At the r2SCAN+rVV10//rev-vdW-DF2 level, CH$_{4}$* → CH$_{3}$* + H* on Ni/Si-terminated NiSi(111) with 5.2 CH$_{3}$ per nm² already adsorbed (cell cross-section 1.16 nm^2) (remark: not checked against measurements) shows a reaction energy (each species adsorbed separately) of 0.81 eV. At the RPBE//rev-vdW-DF2 level, CH$_{3}$CH$_{2}$NH$_{2}$(ads) → CH$_{2}$CH$_{2}$NH$_{2}$(ads) + H(ads) on CoSi$_{2}$(110) with mixed Co/Si termination (remark: not checked against measurements) shows a reaction energy (each species adsorbed separately) of 0.24 eV. At the optB88-vdW//rev-vdW-DF2 level, the reaction Al(CH3CH(CH2)CH3)(Me-amd)* → Al(Me-amd)* + CH3CH(CH2)CH3* on Al-terminated NiAl(100) (Me-amd: N,N'-dimethylacetamidinate) (remark: this method puts whole depositions too far uphill) shows a reaction energy (each species adsorbed separately) of -0.01 eV. At the rev-vdW-DF2 level, the reaction HI* → H* + I* on Si-terminated ZrSi$_{2}$(021) (axes c < a < b) (remark: not checked against measurements) shows a reaction energy (each species adsorbed separately) of -1.96 eV. At the RPBE//r2SCAN+rVV10 level, the reaction PH2* → PH* + H* (decomposition of an adsorbed fragment; the group's H moves to a surface C atom that is bonded to its site) at the two atoms of one dimer (C-PH2 and bare C) on diamond(001)-2×1 with the rest of the surface covered by H (periodic surface cell, 1.01 nm²) (remark: not checked against measurements) shows a reaction energy of -1.00 eV. At the RPBE//rev-vdW-DF2 level, cyclo[CCHCH(O)CHCH](ads) + O(ads) → cyclo[CCCHCH(O)CH](ads) + OH(ads) on Rh(100) (remark: not checked against measurements) shows a reaction energy (each species adsorbed separately) of 0.00 eV. At the optB88-vdW//rev-vdW-DF2 level, the reaction SiH3Br* → SiH3* + Br* on Si/Ti-terminated C54-TiSi2(131) (axes a < b < c) (remark: not checked against measurements) shows a reaction energy (each species adsorbed separately) of -1.11 eV. At the ωB97M-V//r2SCAN+rVV10 level, the reaction O-H* + O-AlMe(OiPr)* → (O)2Al(OiPr)* + CH4 (later ligand exchange; following O-H* + AlMe2(OiPr) → O-AlMe(OiPr)* + CH4; the grafted Al is bonded to one O and one OH of the surface) on a-Ta$_{2}$O$_{5}$ surface, OH coverage 4.7 nm⁻² (periodic surface cell, 1.27 nm²) (remark: not checked against measurements; may be largely strain; one patch of a glass that a learned potential made) shows a reaction energy (to the separated products) of -0.32 eV, a reaction energy (to the adsorbed products, before desorption) of -0.52 eV and a desorption energy of the gaseous product of 0.20 eV. At the optB88-vdW//rev-vdW-DF2 level, the reaction Hf(N(CH3)2)4(NH)* + H* → Hf(N(CH3)2)3(NH)* + HN(CH3)2* on Hf/N-terminated HfN(100) (remark: this method puts whole depositions too far uphill) shows a reaction energy (each species adsorbed separately) of 0.34 eV. According to RPBE//rev-vdW-DF2, the reaction AlClI* → AlCl* + I* on Al/Cu-terminated θ-CuAl2(101) (remark: this method puts whole depositions too far uphill) has a reaction energy (each species adsorbed separately) of -0.28 eV. According to r2SCAN on r2SCAN+rVV10 geometries, the reaction Si-C + H2S → Si-SH + H-C of one molecule with one Si-C bond in CH$_{2}$-bridged OSG (SiCOH) with CH$_{2}$ at 25% of the bridging sites (modeled as Si$_{32}$C$_{16}$O$_{48}$H$_{32}$) (mean of representative bonds, n = 3) (remark: the same calculation in r2SCAN+rVV10 missed its lab check on reaction energies; the glass is a bond-switching model) has a reaction energy (from the free gas and the empty glass, negative if favourable) of 0.83 eV. According to RPBE//rev-vdW-DF2, the reaction NiCl2* → NiCl* + Cl* on Si-terminated NiSi2(111) precovered with 8.7 Cl per nm² (1.15 nm² cell) (remark: this method puts whole depositions too far uphill; the surface itself rearranges; the layer rearranges into a higher form than its reference, and a lower one may exist) has a reaction energy (each species adsorbed separately) of -0.47 eV. According to ωB97M-V//r2SCAN+rVV10, the reaction O-H* + O-Zr(C5H5)(NMe2)2* → (O)2Zr(C5H5)(NMe2)* + HNMe2 (later ligand exchange; following O-H* + ZrCp(NMe2)3 → O-Zr(C5H5)(NMe2)2* + HNMe2; the grafted Zr is bonded to two O of the surface) on hydroxylated monoclinic HfO$_{2}$($\bar{1}$11) with 2.3 terminal and 2.3 bridging OH/nm² (periodic surface cell, 1.31 nm²) (remark: not checked against measurements) has a reaction energy (to the separated products) of 1.55 eV, a reaction energy (to the separated products, at the best site found) of 0.99 eV, a reaction energy (to the adsorbed products, before desorption) of 0.86 eV and a desorption energy of the gaseous product of 0.68 eV. At the r2SCAN+rVV10//rev-vdW-DF2 level, CHCHCCH* → CHCCH* + CH* on the Mo/Si-terminated tetragonal MoSi$_{2}$(110) surface (remark: not checked against measurements) shows a reaction energy (each species adsorbed separately) of -0.57 eV. According to r2SCAN on r2SCAN+rVV10 geometries, the reaction Ta-N + H2S → Ta-SH + H-N of one molecule with one Ta-N bond in non-crystalline Ta$_{3}$N$_{5}$ (mean of representative bonds, n = 2) (remark: the same calculation in r2SCAN+rVV10 missed its lab check on reaction energies; a learned potential made the glass; the search is unsure in glasses with a metal; many such bonds gave no path; at some sites the attacked bond doesn't fully break; at some sites it includes a lasting rearrangement of the glass) has a reaction energy (from the free gas and the empty glass, negative if favourable) of 1.18 eV. According to RPBE//r2SCAN+rVV10, the ligand transfer F* + Hacac → acac* + HF, which hands acac to a top Ga atom (originally bonded to 5 F) on non-crystalline GaF$_{3}$ (1.39 nm^2 surface supercell) (remark: not checked against measurements; one site of one small amorphous model; other bonds change too) has a reaction energy (from the separated reactants to the adsorbed products, before desorption) of -0.09 eV. At the HSE06-D3(BJ)//r2SCAN+rVV10 level, the reaction Si2H5* → SiH2* + SiH3* (decomposition of an adsorbed fragment; the group's SiH3 moves to a surface Ge atom that is bonded to its site, and its Si atom bonds to a surface Ge atom that is bonded to its site) at neighbouring atoms of two dimers in one row (Ge-Si2H5 and Ge-H) on otherwise clean Ge(001)-(2×1) surface (periodic surface cell, 2.56 nm²) (remark: not checked against measurements; a state with two lone dangling bonds may have a lower, spin-polarized form) shows a reaction energy of 0.01 eV. At the rev-vdW-DF2 on r2SCAN+rVV10 geometries level, the reaction Zr-O + HBr → Zr-Br + H-O of one molecule with one Zr-O bond in non-crystalline Zr$_{2}$Al$_{2}$O$_{7}$ (lowest-lying among such bonds considered) (remark: the same calculation in r2SCAN+rVV10 missed its lab check on reaction energies; a learned potential made the glass; the search is unsure in glasses with a metal; the attacked bond doesn't fully break) shows a reaction energy (from the free gas and the empty glass, negative if favourable) of 0.25 eV. At the RPBE//rev-vdW-DF2 level, the reaction Al(hfac)Cl* → Al(hfac)* + Cl* on Al/Cu-terminated η2-CuAl(001) (axes b < c < a) (hfac: hexafluoroacetylacetonate) (remark: this method puts whole depositions too far uphill) shows a reaction energy (each species adsorbed separately) of 0.52 eV. According to RPBE//rev-vdW-DF2, Ta(CH$_{3}$O)$_{5}$(NH$_{3}$)* → Ta(CH$_{3}$O)$_{5}$* + NH$_{3}$* on the N-terminated ε-TaN(10$\bar{1}$1) surface (remark: this method puts whole depositions too far uphill) has a reaction energy (each species adsorbed separately) of -1.47 eV. According to r2SCAN+rVV10, the reaction Al-O + H2S → Al-SH + H-O of one molecule with one Al-O bond in non-crystalline LaAlO$_{3}$ (lowest-lying among such bonds considered) (remark: this method missed its lab check on reaction energies; a learned potential made the glass; the search is unsure in glasses with a metal; the attacked bond doesn't fully break; includes a lasting rearrangement of the glass) has a reaction energy (from the free gas and the empty glass, negative if favourable) of 0.05 eV. At the ωB97M-V//r2SCAN+rVV10 with a CCSD(T) cluster correction level, the etch step (*O)2SiF(OH) + HF(g) + NH3(g) → (*O)SiF2(OH) + *OH + NH3(g) (HF breaking the Si-O back bond, with NH3 as the proton's relay) on α-quartz SiO2(0001) with 9.7 geminal silanols per nm² (1.44 nm² cell) (remark: not checked against measurements) shows a reaction energy (from the separated reactants to the separated products) of -0.29 eV, a reaction energy (from the separated reactants to the adsorbed products, before desorption) of -0.32 eV and a desorption energy of the gaseous product of 0.03 eV. According to PBE0-D3(BJ) on r2SCAN+rVV10 geometries, the reaction Ge-Se + HCl → Ge-Cl + H-Se of one molecule with one Ge-Se bond in non-crystalline GeSe$_{2}$ (for one representative 2.35 Å Ge–Se bond, attacked Ge coordinated by 4 Se, leaving Se by 2 Ge, Ge–Se–Ge angle 107°) (remark: the same calculation in r2SCAN+rVV10 missed its lab check on reaction energies; a learned potential made the glass) has a reaction energy (from the free gas and the empty glass, negative if favourable) of 0.42 eV. At the rev-vdW-DF2 level, the reaction HCOOH* → HCO* + OH* on Ru(10-15) precovered with 1.8 acac per nm² (1.69 nm² cell, acac: acetylacetonate) (remark: not checked against measurements) shows a reaction energy (each species adsorbed separately) of -0.91 eV. At the rev-vdW-DF2//r2SCAN+rVV10 level, the etch step (*Si)3CH + Br(g) → (*Si)3C• + HBr(g) (Br• taking H) on (000$\bar{1}$) face of 4H-SiC with a monolayer of H, one on each top C atom (0.98 nm^2 surface supercell) (remark: not checked against measurements; on the hexagonally stacked one of this polytype's two terraces; without the halogen atom's spin-orbit coupling) shows a reaction energy (from the separated reactants to the separated products) of 0.40 eV. According to optB88-vdW//rev-vdW-DF2, the conversion of adsorbed Ru(CH$_{3}$)Cl(CO)$_{3}$ and adsorbed hydrogen into adsorbed RuCl(CO)$_{3}$ and adsorbed CH$_{4}$ on Al/Ru-terminated RuAl(110) (remark: this method puts whole depositions too far uphill) has a reaction energy (each species adsorbed separately) of 0.03 eV. According to HSE06-D3(BJ)//r2SCAN+rVV10 with a CCSD(T) cluster correction, the etch step (*Si)GeF3 + HF(g) → *SiH + GeF4(g) (HF breaking the last Ge-Si back bond; once the site has reacted with 2 HF) on (2×1)-reconstructed Si$_{0.5}$Ge$_{0.5}$(100) surface with each dimer atom terminated by one hydrogen atom (Ge site with initial Ge-F bond lengths of 1.73, 1.75 and 1.75 Å and Ge-Si of 2.39 Å, cleavage of the 2.39 Å bond, 1.22 nm² surface cell) (remark: not checked against measurements; may include the relief of strain in an etched pit; one random arrangement of the alloy) has a reaction energy (from the separated reactants to the separated products) of 0.11 eV, a reaction energy (from the separated reactants to the adsorbed products, before desorption) of -0.22 eV and a desorption energy of the gaseous product of 0.32 eV. At the r2SCAN+rVV10//rev-vdW-DF2 level, the dissociation HCOOH* → HCOO* + H* on the Mo(110) surface precovered with 1.1 toluene molecules per nm² (cell cross-section 1.75 nm^2) (remark: not checked against measurements) shows a reaction energy (each species adsorbed separately) of -1.31 eV. At the r2SCAN+rVV10//rev-vdW-DF2 level, the surface reaction CH$_{3}$N(ads) → CH$_{2}$N(ads) + H(ads) on ScSi(010) with mixed Sc/Si termination (c < a < b) (remark: not checked against measurements) shows a reaction energy (each species adsorbed separately) of -0.01 eV. At the r2SCAN on r2SCAN+rVV10 geometries level, the reaction Zn-O + H2O → Zn-OH + H-O of one molecule with one Zn-O bond in non-crystalline ZnSnO$_{3}$ (at one representative 1.99 Å Zn–O bond, attacked Zn coordinated by 4 O, leaving O by 4 Zn at 90°, 109° and 113° to that bond) (remark: the same calculation in r2SCAN+rVV10 missed its lab check on reaction energies; a learned potential made the glass; other bonds change too; the search is unsure in glasses with a metal; the energy may include a settling of the glass; the search may have missed a lower form) shows a reaction energy (from the free gas and the empty glass, negative if favourable) of 1.53 eV. According to rev-vdW-DF2, the reaction W(C6H6)* → W* + C6H6* on W(110) (remark: this method puts whole depositions too far uphill; an adsorbate's ring lies on the surface, and has nearly left its metal) has a reaction energy (each species adsorbed separately) of -0.04 eV. At the r2SCAN+rVV10//rev-vdW-DF2 level, HCOOH* → COOH* + H* on Ir(111) precovered with 7.8 Cl/nm² (cell cross-section 1.03 nm^2) (remark: not checked against measurements; the layer rearranges into a higher form than its reference, and a lower one may exist; the search may have missed a lower arrangement of the layer) shows a reaction energy (each species adsorbed separately) of -0.44 eV.